First-principles data

| compound | space group | system | theory | result |
|---|---|---|---|---|
| Fe2CoB2 | P4/mbm | - | r2SCAN meta-GGA | energy of the cheapest swap of two unlike atoms 0.17 eV |
| antiperovskite Mn3InN | Pm-3m | neutral N vacancy | r2SCAN meta-GGA | change of the net moment by a vacancy 1.04 μB |
| ZrFe4Al intermetallic | F-43m | ion: Fe, by: vacancy, directions: 1 | a learned potential (on structures that it relaxed and DFT didn't) | migration barrier for Fe by vacancies along the easiest path, by a learned potential 0.96 eV |
| Zr8Nb7PdC16 | P-1 | - | r2SCAN meta-GGA | shear modulus 173 GPa; Young's modulus 425 GPa |
| Bi2Pt2O7 | Fd-3m | - | r2SCAN meta-GGA | energy of the cheapest swap of two unlike atoms 2.27 eV |
| mercury cadmium chromium telluride Hg3Cd8CrTe12 | P1 | - | r2SCANh | net magnetic moment 0.17 μB/atom |
| LaAgOSe | P4/nmm | - | r2SCAN+rVV10 | net magnetic moment 0.00 μB/atom |
| Cd5OS4 | I-4m2 | - | r2SCAN+D4 | formation energy -0.86 eV/atom |